Computed values

Compound	Case	Method	Remark	Number of delocalised holes introduced per dopant
F-43m InAs with [Cd_In] = 1.1×10²¹ cm⁻³ (6.25% of In sites)	without spin-orbit coupling, r2SCAN+rVV10 cell size and shape kept as before doping, periodically spaced neutral dopants	TASK on r2SCAN geometries	not checked against measurements	1